Task: estimate the r²SCAN result for Ta₃NbGe₂C₂ (P3m1).
Answer: interband ε2 (0.5 eV) 32, interband ε2 (0.75 eV) 36, interband ε2 (1 eV) 41, interband ε2 (1.25 eV) 31, interband ε2 (1.5 eV) 29 and interband ε2 (2 eV) 19

Task: estimate the r²SCAN result for Y₃Rh₂Sn₃ intermetallic (P6̄2m).
Answer: interband ε2 (3 eV) 14 and interband ε2 (5 eV) 7.1

Q: What does r²SCAN give for palladium telluride (Pd₄Te) (P4̄2₁c)?
A: The interband ε2 (0.5 eV) is 77, the interband ε2 (0.75 eV) is 52, the interband ε2 (1 eV) is 41, the interband ε2 (1.25 eV) is 31, the interband ε2 (1.5 eV) is 22 and the interband ε2 (2 eV) is 16.

Task: estimate the r2SCAN+rVV10 result for BaCuBiSb (P4/nmm).
Answer: interband ε2 (3 eV) 12 and interband ε2 (5 eV) 6.0

Q: What does r²SCAN give for Ba2Au3ZnGa4 (P-4m2)?
A: The interband ε2 (3 eV) is 7.1 and the interband ε2 (5 eV) is 5.8.

Q: What does r²SCAN give for lanthanum magnesium iridium silicide (La₂MgIr₄Si₃) (P4̄m2)?
A: The interband ε2 (0.5 eV) is 26, the interband ε2 (0.75 eV) is 27, the interband ε2 (1 eV) is 24, the interband ε2 (1.25 eV) is 25, the interband ε2 (1.5 eV) is 20 and the interband ε2 (2 eV) is 15.

Q: What does r²SCAN give for NbRu6Ga5 (Cmmm)?
A: The interband ε2 (0.5 eV) is 55, the interband ε2 (0.75 eV) is 28, the interband ε2 (1 eV) is 16, the interband ε2 (1.25 eV) is 10, the interband ε2 (1.5 eV) is 10 and the interband ε2 (2 eV) is 12.

Task: estimate the r²SCAN result for La₃PdAu₂Hg₂In (Amm2).
Answer: interband ε2 (0.5 eV) 73, interband ε2 (0.75 eV) 40, interband ε2 (1 eV) 29, interband ε2 (1.25 eV) 23, interband ε2 (1.5 eV) 31 and interband ε2 (2 eV) 14

Q: What does r²SCAN give for BaMg11Pd (C2/m)?
A: The interband ε2 (0.5 eV) is 126, the interband ε2 (0.75 eV) is 70, the interband ε2 (1 eV) is 37, the interband ε2 (1.25 eV) is 32, the interband ε2 (1.5 eV) is 29 and the interband ε2 (2 eV) is 14.

Q: What does r²SCAN give for NiRhZnAl intermetallic (F4̄3m)?
A: The interband ε2 (3 eV) is 9.4 and the interband ε2 (5 eV) is 6.3.

Task: estimate the r²SCAN result for Hf3AsP2 (P63/mmc).
Answer: interband ε2 (3 eV) 8.5 and interband ε2 (5 eV) 10

Task: estimate the r²SCAN result for Ca2MgIn2 (P4/mbm).
Answer: interband ε2 (0.5 eV) 64, interband ε2 (0.75 eV) 42, interband ε2 (1 eV) 32, interband ε2 (1.25 eV) 20, interband ε2 (1.5 eV) 15 and interband ε2 (2 eV) 6.4

Q: What does r²SCAN give for CaMg3Pd (Pnma)?
A: The interband ε2 (0.5 eV) is 118, the interband ε2 (0.75 eV) is 65, the interband ε2 (1 eV) is 34, the interband ε2 (1.25 eV) is 20, the interband ε2 (1.5 eV) is 12 and the interband ε2 (2 eV) is 5.4.

Task: estimate the r²SCAN result for BaAu10Sb (Pmmm).
Answer: interband ε2 (0.5 eV) 70, interband ε2 (0.75 eV) 39, interband ε2 (1 eV) 36, interband ε2 (1.25 eV) 36, interband ε2 (1.5 eV) 27 and interband ε2 (2 eV) 16

Task: estimate the r²SCAN result for lithium hafnium tin sulfide (LiHfSnS₄) (Imma).
Answer: interband ε2 (0.5 eV) 3.0, interband ε2 (0.75 eV) 0.64, interband ε2 (1 eV) 0.24, interband ε2 (1.25 eV) 0.14, interband ε2 (1.5 eV) 0.35 and interband ε2 (2 eV) 4.9

Q: What does r²SCAN give for Ba₂Sr₃Ga₅Sn intermetallic (P6̄m2)?
A: The interband ε2 (0.5 eV) is 12, the interband ε2 (0.75 eV) is 18, the interband ε2 (1 eV) is 31, the interband ε2 (1.25 eV) is 27, the interband ε2 (1.5 eV) is 32 and the interband ε2 (2 eV) is 18.

Q: What does r²SCAN give for Tb5Tl3 (P63/mcm)?
A: The interband ε2 (0.5 eV) is 48, the interband ε2 (0.75 eV) is 31, the interband ε2 (1 eV) is 22, the interband ε2 (1.25 eV) is 20, the interband ε2 (1.5 eV) is 23 and the interband ε2 (2 eV) is 20.

Q: What does r²SCAN give for TiRhAu2 (P4/nmm)?
A: The interband ε2 (0.5 eV) is 30, the interband ε2 (0.75 eV) is 34, the interband ε2 (1 eV) is 29, the interband ε2 (1.25 eV) is 31, the interband ε2 (1.5 eV) is 33 and the interband ε2 (2 eV) is 27.

Q: What does r²SCAN give for Mg₇Ga₂ intermetallic (P3̄1m)?
A: The interband ε2 (3 eV) is 3.9 and the interband ε2 (5 eV) is 0.90.

Task: estimate the r²SCAN result for Rh₃BSb (P1̄).
Answer: interband ε2 (3 eV) 14 and interband ε2 (5 eV) 9.8

Task: estimate the r²SCAN result for La₂Mg₆Ag intermetallic (C2/m).
Answer: interband ε2 (3 eV) 9.5 and interband ε2 (5 eV) 4.8

Task: estimate the r²SCAN result for zirconium nickel phosphide (ZrNiP) (P6₃/mmc).
Answer: interband ε2 (0.5 eV) 21, interband ε2 (0.75 eV) 13, interband ε2 (1 eV) 15, interband ε2 (1.25 eV) 23, interband ε2 (1.5 eV) 15 and interband ε2 (2 eV) 15

Task: estimate the r²SCAN result for ZrIrPtCu intermetallic (Pmmm).
Answer: interband ε2 (0.5 eV) 11, interband ε2 (0.75 eV) 16, interband ε2 (1 eV) 17, interband ε2 (1.25 eV) 19, interband ε2 (1.5 eV) 31 and interband ε2 (2 eV) 41

Task: estimate the r²SCAN result for zirconium iron germanide (Zr₆FeGe₂) (P6̄2m).
Answer: interband ε2 (0.5 eV) 86, interband ε2 (0.75 eV) 57, interband ε2 (1 eV) 34, interband ε2 (1.25 eV) 28, interband ε2 (1.5 eV) 25 and interband ε2 (2 eV) 19

Q: What does r²SCAN give for Y6AuSe5 (C2/m)?
A: The interband ε2 (0.5 eV) is 31, the interband ε2 (0.75 eV) is 33, the interband ε2 (1 eV) is 27, the interband ε2 (1.25 eV) is 22, the interband ε2 (1.5 eV) is 16 and the interband ε2 (2 eV) is 8.7.

Q: What does r²SCAN give for Mg5PdZn2 (I4/mcm)?
A: The interband ε2 (0.5 eV) is 155, the interband ε2 (0.75 eV) is 87, the interband ε2 (1 eV) is 59, the interband ε2 (1.25 eV) is 60, the interband ε2 (1.5 eV) is 31 and the interband ε2 (2 eV) is 12.

Q: What does r²SCAN give for Ca₂Pt₃AuSn₄ intermetallic (P4̄m2)?
A: The interband ε2 (0.5 eV) is 73, the interband ε2 (0.75 eV) is 50, the interband ε2 (1 eV) is 29, the interband ε2 (1.25 eV) is 22, the interband ε2 (1.5 eV) is 18 and the interband ε2 (2 eV) is 14.

Q: What does r²SCAN give for Y4Ru7Ge6 (Im-3m)?
A: The interband ε2 (3 eV) is 19 and the interband ε2 (5 eV) is 11.

Task: estimate the r²SCAN result for barium palladium zinc germanide (Ba₂Pd₃ZnGe₄) (P4̄m2).
Answer: interband ε2 (3 eV) 6.3 and interband ε2 (5 eV) 6.8

Q: What does r²SCAN give for praseodymium nickel germanide (Pr₃Ni₄Ge₄) (Immm)?
A: The interband ε2 (0.5 eV) is 64, the interband ε2 (0.75 eV) is 45, the interband ε2 (1 eV) is 27, the interband ε2 (1.25 eV) is 21, the interband ε2 (1.5 eV) is 15 and the interband ε2 (2 eV) is 12.

Task: estimate the r²SCAN result for Mg₄AgIn₅ intermetallic (P4/mmm).
Answer: interband ε2 (0.5 eV) 97, interband ε2 (0.75 eV) 40, interband ε2 (1 eV) 21, interband ε2 (1.25 eV) 29, interband ε2 (1.5 eV) 25 and interband ε2 (2 eV) 29

Q: What does r²SCAN give for Mg₂HfPd₃ intermetallic (Cmmm)?
A: The interband ε2 (0.5 eV) is 72, the interband ε2 (0.75 eV) is 33, the interband ε2 (1 eV) is 25, the interband ε2 (1.25 eV) is 23, the interband ε2 (1.5 eV) is 15 and the interband ε2 (2 eV) is 8.5.